Crystal & Symmetry & Case & Method & Calculated band gap [eV] \\
\hline
monoclinic Sn4SrBa & P2/m, No. 10 & - & LDA & 0.00 \\
monoclinic In2CuLiSe2S2 & C2, No. 5 & - & PBEsol+D3 & 0.76 \\
CoSb2-type iridium dinitride & - & ε_[010] = -1%, uniaxial & PBEsol & 0.35 \\
trigonal WMnBaO6 & P312, No. 149 & - & DSH & 4.21 \\
tetragonal Fe3CrTi4 & P4/mmm, No. 123 & - & LDA & 0.00 \\
monoclinic SnSr2H8 & C2/m, No. 12 & - & GW (G₀W₀@r2SCAN) & 4.19 \\
tetragonal AuZrSc4 & P4/mmm, No. 123 & - & r²SCAN & 0.00 \\
monoclinic C4O2S4 & P21/c, No. 14 & under 1 GPa pressure & HSE06+D3 & 3.48 \\